Computed values

When PbPdSe2O6 (space group C2/c) (on the lattice of BaPdSe2O6) is calculated with HSE06, the electron effective mass is 1.32 m_e.
We ran HSE06 on Ga4Y3N7 (space group R3m) and found that its electron effective mass is 0.35 m_e.
We ran PBEsol on the barium titanium tin oxide BaTi2SnO6 (space group P4/mmm) (remark: doubtful) and found that its electron effective mass is 0.61 m_e.
We ran r2SCAN on the copper zinc oxide Cu2ZnO4 (space group I4_1/a) (remark: doubtful) and found that its electron effective mass is 6.73 m_e.
We ran PBEsol on HfCdTlKS4 (space group I222) and found that its electron effective mass is 0.69 m_e.
We ran HSE06 on AgBGeS4 (space group I-4) and found that its electron effective mass is 0.45 m_e.
When the barium bismuth hydride Ba2BiH (space group P4/nmm) is calculated with vdW-DF3-opt2, the electron effective mass is 0.30 m_e.
When the scandium gallium fluoride Sc2GaF9 (space group P-3m1) ([0001] axis strained uniaxially by -1.2%) is calculated with LDA (remark: doubtful), the electron effective mass is 4.10 m_e.
When Ga2ZnSSe3 (space group P1) is calculated with mBJ, the electron effective mass is 0.25 m_e.
We ran HSE06 on Ca2ScAgS4 (space group P2/m) (+2.4% uniaxial strain along [100]) (remark: doubtful) and found that its electron effective mass is 0.56 m_e.
When CdBe4S3Te2 (space group Imm2) (+2.25% shear strain between [001] and [100]) is calculated with r2SCAN, the electron effective mass is 0.63 m_e.
We ran LDA on SrSbS4 (space group P-1) and found that its electron effective mass is 0.45 m_e.
When CH4N2O (space group P2_12_12) (under 1 GPa) is calculated with HSE06+D3(BJ), the electron effective mass is 1.01 m_e.
We ran PBEsol on the magnesium lead chloride Mg2PbCl6 (space group P-31m) and found that its electron effective mass is 0.83 m_e.
When the cesium scandium sulfide CsScS2 (space group P6_3/mmc) is calculated with HSE06, the electron effective mass is 0.52 m_e.
We ran HSE06 on ZnGeO3 (space group R-3c) (at the lattice parameters of ZnSnO3) and found that its electron effective mass is 0.17 m_e.